| Formula | Symmetry | Functional | Enthalpy of mixing ΔH_mix from the P21/m end members RbKAgP and RbKAgAs [meV/atom] |
|---|---|---|---|
| Rb2K2Ag2AsP | #6 | DFT-HSE06 | 0.680 |